DFT results

- F_i defect in amorphous In-Ga-Zn oxide, cation ratio In:Ga:Zn = 1:4:1, fluoride site in the -1 state, F bound to 2 In (2.19, 2.21 Å), E$_{F}$ at the CB edge, ref. ½F$_{2}$: r2SCAN (remark: a learned potential made the glass; not checked against measurements; one site in one model) E$_{form}$, charge state -1 -3.72 eV
- Ru Σ7 (0001) twist GB (hcp) with W, 1.33 nm² per solute atom: r2SCAN (remark: this method missed its lab check) ΔE$_{seg}$ for the most stable segregation site, bulk Ru substitutional reference (negative = attractive) -0.16 eV